DFT results

[LAK on r2SCAN geometries] amorphous InGaZnO4 of low density (5.53 g/cm³), O atom (bonded to 1 In and 2 Ga; 3.03 Å from the defect) at an O vacancy (charge 0; the missing O was bonded to 2 In and 2 Zn; nearest metals In at 1.6 Å, In at 1.9 Å, Zn at 2.4 Å, Zn at 3.1 Å and Ga at 3.6 Å) (remark: such values missed their lab check; a learned potential made the glass): C_Q(¹⁷O) = 5.52 MHz